At the HSE06-D3(BJ)//r2SCAN+rVV10 level, the reaction O-H* + HfCl4 → O-HfCl3* + HCl at a full inhibitor layer of phenylphosphonic acid (bound by PhPO3H2 + OH* → PC6H5O3* + H* + H2O; 3.3 per nm²) on amorphous HfO2 surface with an OH density of 6.7 nm⁻² (1.19 nm² cell) (remark: not checked against measurements; one patch of a glass that a learned potential made) shows an E(adsorbed products) − E(separated reactants) of -0.79 eV and an energy of the separated products relative to the separated reactants of -1.04 eV.
At the rev-vdW-DF2//r2SCAN+rVV10 level, the reaction [CH3S]* + MoO2Cl2 → Cl* + [CH3S]MoO2Cl at a full inhibitor layer of methanethiol (bound by MeSH → CH3S* + ½ H2; 6.2 per nm²) on bare TiN(100) (1.78 nm² cell) (remark: not checked against measurements; other bonds change too) shows an E(adsorbed products) − E(separated reactants) of -0.33 eV and an energy of the separated products relative to the separated reactants of 0.23 eV.
According to r2SCAN+rVV10, the reaction O-H* + Hf(NMe2)4 → O-Hf(NMe2)3* + HNMe2 (Hf(NMe2)4 = tetrakis(dimethylamido)hafnium) at a full inhibitor layer of pyridine (bound by pyridine → C5H4N* + H*; 2.0 per nm²) on amorphous MoO3 with 4.1 × 10¹⁴ OH/cm² (model of Mo native oxide) (1.46 nm² cell) (remark: not checked against measurements; a structure isn't fully relaxed; its electronic state is in doubt; one patch of a glass that a learned potential made) has an E(adsorbed products) − E(separated reactants) of -2.20 eV.
At the r2SCAN+rVV10 level, the reaction TiBr4 → TiBr3* + Br* at a full inhibitor layer of (dimethylamino)trimethylsilane (bound by SiMe3(NMe2) → SiC5H14N* + ½ H2; 1.9 per nm²), less one molecule per cell, on bare ruthenium(0001) (1.57 nm² cell) (remark: not checked against measurements; other bonds change too; the inhibitors move aside, over an unknown barrier) shows an E(adsorbed products) − E(separated reactants) of -4.15 eV.